Computed values

Task: estimate the r²SCAN result for Pca2_1 HfO2:(Gd,Ge) with 12.5% Gd and 6.25% Ge on the cation sublattice and 3.12% charge-compensating V_O on the O sublattice (at zero stress, single quasirandom Hf26Gd4Ge2O62 supercell without domain walls, tensor axes: 1 long axis, 3 along P (P = 0 in fluorite)) (remark: not checked against measurements).
Answer: piezoelectric stress coefficient e33 -0.60 C/m2, piezoelectric stress coefficient e31 -0.47 C/m2, piezoelectric stress coefficient e32 -0.71 C/m2, piezoelectric stress coefficient e15 0.17 C/m2 and piezoelectric stress coefficient e24 0.92 C/m2

Task: estimate the r²SCAN result for (Zn, Mo)-codoped w-GaN with Zn on 6.25% and Mo on 2.08% of cation sites (zero external stress, random alloy modelled by one Ga44Zn3MoN48 SQS, no domain walls) (remark: not checked against measurements).
Answer: piezoelectric stress coefficient e33 0.70 C/m2, piezoelectric stress coefficient e31 -0.42 C/m2, piezoelectric stress coefficient e15 -0.26 C/m2 and substrate-clamped piezoelectric coefficient (e31,f) -0.60 C/m2

Task: estimate the r²SCAN result for polar orthorhombic (Pca21) Hf0.5Zr0.5O2 with Ti on 18.8% of the cation sites (stress-free, one quasi-random Hf13Zr13Ti6O64 cell, single domain, axis 1 the long one and 3 along the polarization as counted from fluorite) (remark: not checked against measurements).
Answer: piezoelectric stress coefficient e33 -2.50 C/m2, piezoelectric stress coefficient e31 -4.68 C/m2, piezoelectric stress coefficient e32 -2.87 C/m2, piezoelectric stress coefficient e15 -0.90 C/m2 and piezoelectric stress coefficient e24 0.49 C/m2

Task: estimate the GGA-PBEsol result for polar orthorhombic (Pca21) HfO2 with Ca on 3.12% of the cation sites and compensating vacancies on 1.56% of the O sites ((111) film at 0% biaxial strain, one quasi-random Hf31CaO63 cell, single domain, axis 1 the long one and 3 along the polarization as counted from fluorite) (remark: not checked against measurements).
Answer: piezoelectric stress coefficient e33 -1.22 C/m2, piezoelectric stress coefficient e31 -1.33 C/m2, piezoelectric stress coefficient e32 -1.37 C/m2, piezoelectric stress coefficient e15 -0.20 C/m2 and piezoelectric stress coefficient e24 0.62 C/m2

Q: What does GGA-PBEsol give for wurtzite AlN with 6.25% Zn on the cation sublattice compensated by V_N on 2.08% of N sites (zero external stress, random alloy modelled by one Al45Zn3N47 SQS, no domain walls) (remark: not checked against measurements)?
A: The piezoelectric stress coefficient e33 is 1.64 C/m2, the piezoelectric stress coefficient e31 is -0.59 C/m2, the piezoelectric stress coefficient e15 is -0.35 C/m2 and the substrate-clamped piezoelectric coefficient (e31,f) is -1.12 C/m2.

Q: What does DFT-LDA give for polar orthorhombic (Pca21) ZrO2 with Al on 12.5% of the cation sites, Ti on 6.25% of the cation sites and compensating vacancies on 3.12% of the O sites (stress-free, one quasi-random Zr26Al4Ti2O62 cell, single domain, axis 1 the long one and 3 along the polarization as counted from fluorite) (remark: not checked against measurements)?
A: The piezoelectric stress coefficient e33 is -2.08 C/m2, the piezoelectric stress coefficient e31 is -1.19 C/m2, the piezoelectric stress coefficient e32 is -1.36 C/m2, the piezoelectric stress coefficient e15 is -0.17 C/m2 and the piezoelectric stress coefficient e24 is 0.51 C/m2.

Task: estimate the r²SCAN result for wurtzite AlN doped with 16.7% In on the cation sites (film orientation (0001), -1% biaxial strain, single quasi-random Al40In8N48 supercell, mono-domain) (remark: not checked against measurements).
Answer: piezoelectric stress coefficient e33 1.16 C/m2, piezoelectric stress coefficient e31 -0.64 C/m2, piezoelectric stress coefficient e15 -0.41 C/m2 and substrate-clamped piezoelectric coefficient (e31,f) -0.96 C/m2

Q: What does GGA-PBEsol give for Ho-substituted polar orthorhombic Hf0.5Zr0.5O2 with Ho on 6.25% of cation sites and 1.56% of the O sites vacant to compensate it (at zero stress, single quasirandom Hf15Zr15Ho2O63 supercell without domain walls, tensor axes: 1 long axis, 3 along P (P = 0 in fluorite)) (remark: not checked against measurements)?
A: The piezoelectric stress coefficient e33 is -1.33 C/m2, the piezoelectric stress coefficient e31 is -1.23 C/m2, the piezoelectric stress coefficient e32 is -1.49 C/m2, the piezoelectric stress coefficient e15 is -0.19 C/m2 and the piezoelectric stress coefficient e24 is 0.70 C/m2.

Q: What does GGA-PBEsol give for defective WZ Al0.83Sc0.17N ([V_cation] = 4.17% of cation sites, [V_N] = 4.17% of N sites, mutually compensating) (zero external stress, random alloy modelled by one Al38Sc8N46 SQS, no domain walls)?
A: The piezoelectric stress coefficient e33 is 2.29 C/m2, the piezoelectric stress coefficient e31 is -0.77 C/m2, the piezoelectric stress coefficient e15 is -0.27 C/m2 and the substrate-clamped piezoelectric coefficient (e31,f) is -2.07 C/m2.

Q: What does HSE give for wurtzite GaN doped with 25% Gd on the cation sites (zero external stress, random alloy modelled by one Ga36Gd12N48 SQS, no domain walls) (remark: not checked against measurements)?
A: The piezoelectric stress coefficient e33 is 1.40 C/m2, the piezoelectric stress coefficient e31 is -0.59 C/m2, the piezoelectric stress coefficient e15 is -0.33 C/m2 and the substrate-clamped piezoelectric coefficient (e31,f) is -1.20 C/m2.

Task: estimate the r2SCAN+rVV10 result for Sc-substituted polar orthorhombic Hf0.5Zr0.5O2 with Sc on 12.5% of cation sites and 3.12% of the O sites vacant to compensate it (single-domain (001) epitaxial film at -2% in-plane biaxial strain, single Hf14Zr14Sc4O62 SQS, 1 ∥ long axis, 3 ∥ polarization defined relative to the fluorite phase) (remark: not checked against measurements; the polar phase is strongly distorted; functionals disagree widely).
Answer: piezoelectric stress coefficient e33 0.85 C/m2

Task: estimate the HSE result for (Ca, Ta)-codoped w-GaN with Ca on 25% and Ta on 12.5% of cation sites (zero external stress, random alloy modelled by one Ga30Ca12Ta6N48 SQS, no domain walls) (remark: not checked against measurements; functionals disagree widely).
Answer: piezoelectric stress coefficient e33 0.02 C/m2

Task: estimate the DFT-LDA result for (Ca, Hf)-codoped w-GaN with Ca on 16.7% and Hf on 16.7% of cation sites (zero external stress, random alloy modelled by one Ga32Ca8Hf8N48 SQS, no domain walls) (remark: not checked against measurements).
Answer: piezoelectric stress coefficient e33 1.51 C/m2, piezoelectric stress coefficient e31 -0.60 C/m2, piezoelectric stress coefficient e15 -0.32 C/m2 and substrate-clamped piezoelectric coefficient (e31,f) -1.40 C/m2

Task: estimate the DFT-LDA result for Mg-substituted polar orthorhombic ZrO2 with Mg on 3.12% of cation sites and 1.56% of the O sites vacant to compensate it (single-domain (001) epitaxial film at +2% in-plane biaxial strain, single Zr31MgO63 SQS, 1 ∥ long axis, 3 ∥ polarization defined relative to the fluorite phase) (remark: not checked against measurements).
Answer: piezoelectric stress coefficient e33 -2.16 C/m2, piezoelectric stress coefficient e31 -2.08 C/m2, piezoelectric stress coefficient e32 -1.87 C/m2, piezoelectric stress coefficient e15 -0.41 C/m2 and piezoelectric stress coefficient e24 0.61 C/m2

Task: estimate the DFT-LDA result for wurtzite GaN doped with 8.33% In on the cation sites (film orientation (0001), +1% biaxial strain, single quasi-random Ga44In4N48 supercell, mono-domain) (remark: not checked against measurements).
Answer: piezoelectric stress coefficient e33 0.97 C/m2, piezoelectric stress coefficient e31 -0.39 C/m2, piezoelectric stress coefficient e15 -0.28 C/m2 and substrate-clamped piezoelectric coefficient (e31,f) -0.64 C/m2

Task: estimate the r2SCAN+rVV10 result for ferroelectric Pca21-phase HfO2 with uncompensated V_O (1.56% of O sites) (0% biaxially strained single-domain (111) film, Hf32O63 cell, axes 1 and 3 along the long axis and the fluorite-referenced polarization, respectively) (remark: not checked against measurements).
Answer: piezoelectric stress coefficient e33 -1.51 C/m2, piezoelectric stress coefficient e31 -1.47 C/m2, piezoelectric stress coefficient e32 -1.43 C/m2, piezoelectric stress coefficient e15 -0.21 C/m2 and piezoelectric stress coefficient e24 0.64 C/m2

Task: estimate the DFT-LDA result for wurtzite AlN with Y on 16.7% of the cation sites ((0001) film at +3% biaxial strain, one quasi-random Al40Y8N48 cell, single domain) (remark: not checked against measurements).
Answer: piezoelectric stress coefficient e33 2.60 C/m2, piezoelectric stress coefficient e31 -0.63 C/m2, piezoelectric stress coefficient e15 -0.21 C/m2 and substrate-clamped piezoelectric coefficient (e31,f) -1.96 C/m2

Task: estimate the r²SCAN result for wurtzite Al0.75Sc0.25N doped with 4.17% B on the cation sites (zero external stress, random alloy modelled by one Al34Sc12B2N48 SQS, no domain walls) (remark: not checked against measurements).
Answer: piezoelectric stress coefficient e33 2.13 C/m2, piezoelectric stress coefficient e31 -0.61 C/m2, piezoelectric stress coefficient e15 -0.18 C/m2 and substrate-clamped piezoelectric coefficient (e31,f) -1.71 C/m2

Task: estimate the r²SCAN result for polar orthorhombic (Pca21) HfO2 with Ce on 3.12% of the cation sites (at zero stress, single quasirandom Hf31CeO64 supercell without domain walls, tensor axes: 1 long axis, 3 along P (P = 0 in fluorite)) (remark: not checked against measurements).
Answer: piezoelectric stress coefficient e33 -1.32 C/m2, piezoelectric stress coefficient e31 -1.81 C/m2, piezoelectric stress coefficient e32 -1.46 C/m2, piezoelectric stress coefficient e15 -0.27 C/m2 and piezoelectric stress coefficient e24 0.63 C/m2

Task: estimate the r2SCAN+rVV10 result for polar o-Hf0.5Zr0.5O2 co-doped on the cation sublattice with Y (12.5%) and Nb (12.5%) (at zero stress, single quasirandom Hf12Zr12Y4Nb4O64 supercell without domain walls, tensor axes: 1 long axis, 3 along P (P = 0 in fluorite)) (remark: not checked against measurements).
Answer: piezoelectric stress coefficient e33 -1.81 C/m2, piezoelectric stress coefficient e31 -2.17 C/m2, piezoelectric stress coefficient e32 -1.93 C/m2, piezoelectric stress coefficient e15 -0.32 C/m2 and piezoelectric stress coefficient e24 0.78 C/m2

Q: What does GGA-PBEsol give for wurtzite Al0.75Sc0.25N doped with 8.33% Ga on the cation sites (film orientation (0001), +3% biaxial strain, single quasi-random Al32Sc12Ga4N48 supercell, mono-domain) (remark: not checked against measurements)?
A: The piezoelectric stress coefficient e33 is 3.29 C/m2, the piezoelectric stress coefficient e31 is -0.65 C/m2, the piezoelectric stress coefficient e15 is -0.11 C/m2 and the substrate-clamped piezoelectric coefficient (e31,f) is -3.18 C/m2.

Task: estimate the DFT-LDA result for wurtzite GaN doped with 8.33% B on the cation sites (film orientation (0001), +2% biaxial strain, single quasi-random Ga44B4N48 supercell, mono-domain) (remark: not checked against measurements).
Answer: piezoelectric stress coefficient e33 0.97 C/m2, piezoelectric stress coefficient e31 -0.24 C/m2, piezoelectric stress coefficient e15 -0.16 C/m2 and substrate-clamped piezoelectric coefficient (e31,f) -0.48 C/m2

Task: estimate the GGA-PBEsol result for Sr-substituted polar orthorhombic HfO2 with Sr on 3.12% of cation sites and 1.56% of the O sites vacant to compensate it (single-domain (001) epitaxial film at 0% in-plane biaxial strain, single Hf31SrO63 SQS, 1 ∥ long axis, 3 ∥ polarization defined relative to the fluorite phase) (remark: not checked against measurements).
Answer: piezoelectric stress coefficient e33 -1.32 C/m2, piezoelectric stress coefficient e31 -1.43 C/m2, piezoelectric stress coefficient e32 -1.48 C/m2, piezoelectric stress coefficient e15 -0.23 C/m2 and piezoelectric stress coefficient e24 0.59 C/m2

Q: What does HSE give for wurtzite Al0.75Sc0.25N doped with 4.17% In on the cation sites (zero external stress, random alloy modelled by one Al34Sc12In2N48 SQS, no domain walls) (remark: not checked against measurements)?
A: The piezoelectric stress coefficient e33 is 2.13 C/m2, the piezoelectric stress coefficient e31 is -0.69 C/m2, the piezoelectric stress coefficient e15 is -0.28 C/m2 and the substrate-clamped piezoelectric coefficient (e31,f) is -1.77 C/m2.